With r²SCAN+rVV10, we obtain for Se3I2Br2 (C2/m) a theoretical direct band gap of 1.19 eV.